Computed values

1. Pd4Pt2Cu3 (space group C2/m): r2SCAN meta-GGA elastic modulus c<sub>44</sub> 59.3 GPa, elastic modulus c<sub>55</sub> 15.3 GPa, elastic modulus c<sub>66</sub> 61.9 GPa, elastic modulus c<sub>15</sub> -13.5 GPa, elastic modulus c<sub>25</sub> 3.0 GPa, elastic modulus c<sub>35</sub> -4.7 GPa